Simulation summary

| crystal | case | functional | remark | result |
|---|---|---|---|---|
| Q³ α-cristobalite SiO2(101) surface (4.9 SiOH nm⁻²) | band of the O-H stretch of weakly hydrogen-bonded OH bonded to Si (one mode per cell) at the reacting site after the step O-H* + Ir(MeCp)(chd) → O-Ir(chd)* + MeCpH (chd = 1,3-cyclohexadiene), computational cell 1.6 nm² in area | r2SCAN+rVV10 | the product may have lower forms | average length of the bonds undergoing the stretching vibration 0.963 Å; bond-parallel Cartesian force constant k∥ between the two bonded atoms 49.5 eV/Å²; HB length (H...O) 2.60 Å |
| β-Si3N4(0001) with surface densities of 6.0 nm⁻² for NH2 and 6.0 nm⁻² for NH | band of the symmetric N-H stretch of weakly hydrogen-bonded NH2 bonded to Si (one mode per cell) at the reacting site after the step N-H* + N-HfCl3* → (N)2HfCl2* + HCl (earlier: HfCl4 binds at N-H and loses Cl as HCl), computational cell 1.5 nm² in area | rev-vdW-DF2 | the product may have lower forms | average length of the bonds undergoing the stretching vibration 1.017 Å |
| bare Ir(111) | band of the symmetric Ir-N stretch of NH2 bonded to two Ir (2 modes per cell) at the reacting site after the step N2H4 → NH2* + NH2* (N2H4 dissociates at its N-N bond), 1.0 nm² cell | PBEsol | the product may have lower forms | average length of the bonds undergoing the stretching vibration 2.068 Å |
| Ru(0001) with a (2×2) O adlayer at quarter-monolayer coverage in hcp hollows | band of the symmetric Ru-C stretch of CH bonded to two C and Ru (one mode per cell) at the reacting site after the step RuCp2 → Ru(C5H5)* + C5H5*, computational cell 1.0 nm² in area | rev-vdW-DF2 | another conformer than in r2SCAN+rVV10; the product may have lower forms | average length of the bonds undergoing the stretching vibration 2.201 Å |
| clean Mo(110) surface | band of the antisymmetric Mo-C stretch of C bonded to Co, three Mo and O (the higher in wavenumber of 2 such; one mode per cell) at the reacting site after the step CoCp(CO)2 → Co(C5H5)(CO)* + CO*, computational cell 1.1 nm² in area | r2SCAN+rVV10 | the product may have lower forms | average length of the bonds undergoing the stretching vibration 2.126 Å; bond-parallel Cartesian force constant k∥ between the two bonded atoms 5.4 eV/Å²; contribution of the assigned motion to the band 36 % |
| amorphous InGaZnO4 with 6.9 OH/nm² | band of the Ga-O stretch of O bonded to Ga and Si (mixed with the antisymmetric Si-Cl stretch of Cl bonded to Si; the lower in wavenumber of 2 such; one mode per cell) at the reacting site after the step O-H* + O-Si(SiCl3)Cl2* → (O)2Si(SiCl3)Cl* + HCl (earlier: Si2Cl6 binds at O-H and loses Cl as HCl; SiCl3 = trichlorosilyl), computational cell 1.2 nm² in area | r2SCAN+rVV10 | one small patch, and a learned potential made the glass; the product may have lower forms | average length of the bonds undergoing the stretching vibration 1.850 Å; bond-parallel Cartesian force constant k∥ between the two bonded atoms 12.5 eV/Å²; contribution of the assigned motion to the band 58 % |
| clean (100) face of silicon with p(2×2)-ordered buckled dimers | band of the Si-N stretch of N bonded to two C, Hf and Si (one mode per cell) at the reacting site after the step HfCp(NMe2)3 → Hf(C5H5)(NMe2)2* + NMe2*, computational cell 1.2 nm² in area | PBEsol | the product may have lower forms | average length of the bonds undergoing the stretching vibration 1.875 Å |
| hydroxylated α-Al2O3(1-102), with 4.1 terminal OH and 4.1 bridging OH per nm² | band of the Al-O stretch of O bonded to three Al and Hf (mixed with the Al-O stretch of OH bonded to Al; one mode per cell) at the reacting site after the step O-H* + HfCl4 → O-HfCl3* + HCl, 1.2 nm² cell | r2SCAN+rVV10 | the product may have lower forms | average length of the bonds undergoing the stretching vibration 1.878 Å; bond-parallel Cartesian force constant k∥ between the two bonded atoms 5.1 eV/Å² |
| (OH + H)/Ge(100)-(2×1) with one pair on every dimer and all pairs oriented alike along the row | band of the C-C stretch of CH3 bonded to C (mixed with the rock of CH3 bonded to C; the 3rd highest in wavenumber of 3 such; one mode per cell) at the reacting site after the step O-H* + Hf(NEtMe)4 → O-Hf(NEtMe)3* + HNEtMe, computational cell 1.3 nm² in area | rev-vdW-DF2 | the product may have lower forms | average length of the bonds undergoing the stretching vibration 1.524 Å |
| clean Rh(111) surface | band of the symmetric Rh-N stretch of N bonded to two C and two Rh (mixed with the motion of the slab's own bonds; one mode per cell) at the reacting site before the step NMe2* + H* → HNMe2 (earlier: HNMe2 dissociates at a bond to H), computational cell 1.0 nm² in area | r2SCAN+rVV10 | - | average length of the bonds undergoing the stretching vibration 2.078 Å; bond-parallel Cartesian force constant k∥ between the two bonded atoms 6.2 eV/Å²; contribution of the assigned motion to the band 48 % |
| hydroxylated (0001) face of La2O3 in the hexagonal phase with an areal density of 10.0 OH per nm² | band of the antisymmetric La-O stretch of OH bonded to three La (mixed with the bend of OH bonded to three La; one mode per cell) at the reacting site before the step O-H* + SiMe3(NMe2) → O-SiMe3* + HNMe2, computational cell 1.2 nm² in area | r2SCAN+rVV10 | one of several forms of this termination | average length of the bonds undergoing the stretching vibration 2.488 Å; bond-parallel Cartesian force constant k∥ between the two bonded atoms 2.6 eV/Å² |
| clean Co(0001) surface | band of the C-C stretch of CH bonded to two C (mixed with the bend of CH bonded to two C and Co; the 4th highest in wavenumber of 4 such; one mode per cell) at the reacting site after the step aniline → NHPh* + H* (aniline dissociates at a bond to H), computational cell 0.8 nm² in area | PBEsol | the product may have lower forms | average length of the bonds undergoing the stretching vibration 1.443 Å |